Simulation summary

| crystal | system | method | remark | result |
|---|---|---|---|---|
| bare Pt(111) | Cl atom (in BCl2; bonded to B) of the adsorbed product of the step BCl3 → BCl2* + Cl*, coverage 0.94 per nm² | RPBE ΔSCF on r2SCAN+rVV10 geometries | its lab check passed, but had no case like this; the program warned about the relaxation's electronic state; the product may have lower forms | EB(Cl 2p3/2) (EF = 0, calibrated to one experimental line) 198.42 eV |
| clean hexagonal La2O3(0001) | Cl atom (in Cl2HSi; bonded to Si, and to La of the surface; one of 2 alike) of reacted SiHCl3 (split into Cl2HSi (on La and O) and Cl (on La)), adsorption density 0.83 nm⁻² | PBEsol ΔSCF on r2SCAN+rVV10 geometries | its lab check passed, but had no case like this; other products may be lower; a little less sure, as it converged slowly | Cl 2p3/2 core ionization energy (relative to the vacuum level of the surface with no adsorbate, calibrated using one experimental peak) 204.67 eV |
| amorphous Al2O3 on bixbyite In2O3(001) | added Cl atom (bonded to 2 Al at 2.19 to 2.43 Å with an angle of 116°; 2.1 Å into the amorphous Al2O3 from the interface) at an O vacancy with added Cl (charge +1; 2.1 Å into the amorphous Al2O3 from the interface) in a stack | PBEsol ΔSCF on HSE06 geometries | atoms' shifts narrowly missed their lab check; one small model of the interface; includes a wider rearrangement of the stack | core-level Cl 2p3/2 binding energy (from the valence band maximum of bixbyite In2O3, calibrated to one measured line) 197.41 eV |
| model of the nitrided Si(001)–SiO2 interface | added Cl atom (bonded to 1 Si at 2.00 Å; 5.1 Å into the amorphous SiO2 from the interface) at a Si dangling bond (backed by three O) with added Cl (charge 0; 5.7 Å into the amorphous SiO2 from the interface) in a stack | PBEsol ΔSCF on HSE06 geometries | atoms' shifts narrowly missed their lab check; one small model of the interface | Cl 2p3/2 BE (vs. Si VBM, calibrated to one measured peak) 199.85 eV |